According to r2SCAN+SOC, a neutral Rh vacancy in Rh3Pt (P63/mmc) (24-atom cell, Pt-rich) (remark: doubtful: it includes the strain energy of another functional's geometry) has a formation energy E_f of 1.05 eV. According to optB88-vdW, a neutral Ga-on-In antisite (site 1 of 5) in In5Ga3Te4Se4 (Cm) (relative to the pure elements, supercell of 48 atoms) (remark: doubtful: it includes the strain energy of another functional's geometry) has a formation energy E_f of 0.03 eV.